r2SCAN meta-GGA gives a selenium atom occupying a tellurium lattice site in ordered Cd₀.₅Zn₀.₅S₀.₇₅Te₀.₂₅ in R3m (substituted fraction x = 1/4) a substitutional energy of -0.85 eV.
DFT (PBEsol) predicts that the (010) surface of Au1 In4 Ir1 Sr2 in Amm2 (thickness t = 9.0 Å) has an E_surf of 0.97 J/m2.
HSE06 hybrid DFT predicts that the (110) surface of Ta3MnRu2 in P4/mmm (6.4 Å film) has a calculated bandgap energy of 0.00 eV.
HSE06 hybrid DFT gives As2 In6 N3 P1 in P31m (remark: doubtful: it includes the strain energy of another functional's geometry) a formation enthalpy of 0.11 eV atom⁻¹.
HSE12s gives La2Ir3Hg in R-3m a calculated bandgap energy of 0.00 eV.
HISS predicts that ordered GaP₀.₃₇₅As₀.₆₂₅ in Cm has a calculated largest energy gap near the Fermi level of 2.244 eV and a calculated ε(lowest unoccupied) − ε(highest occupied) of 2.244 eV.
HSE12 predicts that a neutral silicon monovacancy in Hf1 O8 Si1 Sn2 in I4̄m2 (simulation box of 48 atoms) has a calculated largest energy gap near the Fermi level of 3.407 eV, a calculated ε(lowest unoccupied) − ε(highest occupied) of 3.407 eV, a total spin magnetic moment of the cell of 4 Bohr magnetons and a maximum local spin moment of 0.781 Bohr magnetons.
DFT-LDA predicts that Nb1 Ni1 Si2 Ta1 in Cm has a density of states within about 0.4 eV of the Fermi energy of 0.323 states/eV per atom.